Task: estimate the r2SCAN+rVV10 result for a surface Zn atom (bonded to H and 3 O; 1.0 Å below the adsorbate-free surface's top heavy atom) beside reacted SiHMe3 (split into C3H9Si (on O) and H (on Zn)) on hydroxyl-terminated wurtzite ZnO(0001) with bridging OH at a surface density of 5.6 nm⁻² (surface concentration Γ = 0.92 nm⁻²) (remark: the slab has an unscreened polarization field; other products may be lower).
Answer: bond length Zn-H 1.56 Å, shortest bond length Zn-O 2.01 Å and longest bond length Zn-O 2.07 Å